Calculated properties

compound; symmetry; method; excess of the least direct gap over the band gap by HSE06 with spin-orbit coupling [eV]; narrowing of HSE06's band gap by spin-orbit coupling [eV]
KCu3S2; C2/m, #12; HSE06 with spin-orbit coupling; 0.12; 0.00
CsKO; C2/m, #12; HSE06 with spin-orbit coupling; 0.06; 0.00
InOI; Cmcm, #63; HSE06 with spin-orbit coupling; 0.16; 0.07
Rb2TeS4; C2/m, #12; HSE06 with spin-orbit coupling; 0.13; 0.05
BaBiO2Cl; Cmcm, #63; HSE06 with spin-orbit coupling; 0.03; 0.29
NaAlTe2; I4/mcm; HSE06 with spin-orbit coupling; 0.11; 0.11
ordered Cd0.5Zn0.5As2; F222, #22; HSE06 with spin-orbit coupling; 0.45; 0.01
PbLa2S4; P-4, #81; HSE06 with spin-orbit coupling; 0.26; 0.34